1. C2/m β-Ga2O3 with 5.56% Br-for-O substitution (3.2×10²¹ dopants per cm³), periodic array of neutral dopants, site beside 3 Ga (1 of them tetrahedral), at the undoped r2SCAN lattice, no spin-orbit coupling: HSE06 on r²SCAN geometries (remark: this method missed its lab check; forms that distort the whole host were lower) computed change in the band gap (undoped host with as many electrons in jellium) -0.297 eV, rise of the absorption edge (undoped host with as many electrons in jellium) 1.768 eV, optical effective mass (undoped host with as many electrons in jellium) 0.539 m_e, unscreened plasma energy (undoped host with as many electrons in jellium) 2.85 eV
2. 2H-MoSe2 (P63/mmc) with Cl on 6.25% of the Se sites (2.0×10²¹ cm⁻³), bulk layered crystal, periodic array of neutral dopants, at the undoped r2SCAN+rVV10 lattice, no spin-orbit coupling: r²SCAN on r²SCAN+rVV10 geometries (remark: the same calculation in HSE06 missed its lab check) computed change in the band gap (undoped host with as many electrons in jellium) -0.010 eV
3. InGaZnO4:H (R3m) at a doping concentration of 7.7×10²⁰ cm⁻³ (1.56% of O replaced), crystal with Ga and Zn in separate layers, periodic array of neutral dopants, site beside 1 Ga and 3 Zn, at the undoped r2SCAN lattice, no spin-orbit coupling: TASK on r²SCAN geometries (remark: the same calculation in HSE06 missed its lab check) computed change in the band gap (undoped host with as many electrons in jellium) -0.023 eV, rise of the absorption edge (undoped host with as many electrons in jellium) 0.906 eV, optical effective mass (undoped host with as many electrons in jellium) 0.399 m_e, unscreened plasma energy (undoped host with as many electrons in jellium) 1.63 eV
4. F-43m 3C-SiC with 1.56% Bi occupancy of the C site (7.6×10²⁰ cm⁻³), regularly spaced neutral dopants, constrained to the pristine r2SCAN cell, no SO coupling: r2SCAN (remark: the same calculation in HSE06 missed its lab check) computed change in the band gap (undoped host with as many electrons in jellium) -0.006 eV, optical effective mass (undoped host with as many electrons in jellium) 0.343 m_e, unscreened plasma energy (undoped host with as many electrons in jellium) 1.74 eV
5. SiGe:P (F-43m, N_P = 8.7×10²⁰ cm⁻³, 3.7% of Ge sites), ordered alloy, periodic dopants in charge state q = 0, undoped lattice parameters from r2SCAN, w/o SOC: r2SCAN (remark: the same calculation in HSE06 missed its lab check) computed change in the band gap (undoped host with as many electrons in jellium) -0.010 eV, optical effective mass (undoped host with as many electrons in jellium) 0.376 m_e, unscreened plasma energy (undoped host with as many electrons in jellium) 1.78 eV
6. SiGe (F-43m) with B on 3.12% of the Ge sites (7.3×10²⁰ cm⁻³), ordered alloy, periodic array of neutral dopants, at the undoped r2SCAN lattice, no spin-orbit coupling: HSE06 on r²SCAN geometries (remark: this method missed its lab check) computed change in the band gap (undoped host with as many holes in jellium) -0.006 eV, optical effective mass (undoped host with as many holes in jellium) 0.321 m_e, unscreened plasma energy (undoped host with as many holes in jellium) 1.77 eV
7. GaAs (F-43m) with Si on 3.7% of the Ga sites (8.1×10²⁰ cm⁻³), periodic array of neutral dopants, at the undoped r2SCAN lattice, no spin-orbit coupling: LAK on r²SCAN geometries (remark: the same calculation in HSE06 missed its lab check) computed change in the band gap (undoped host with as many electrons in jellium) -0.008 eV
8. 2H-MoSe2 (P63/mmc) with a substitutional As_Se density of 6.7×10²⁰ cm⁻³ (2.08% of the Se sublattice), layered bulk crystal, periodic neutral dopants, pristine r2SCAN+rVV10 cell, no SOC: TASK on r²SCAN+rVV10 geometries (remark: the same calculation in HSE06 missed its lab check) computed change in the band gap (undoped host with as many holes in jellium) 0.006 eV